First-principles data

1. YAgGe2S4 (P2/m): DFT (r2SCAN) lowest optical phonon at the zone centre (negative if imaginary) -81.65 cm⁻¹
2. CrF₆Sb (R3̄): r2SCAN+rVV10 volume 13.6 Å³/atom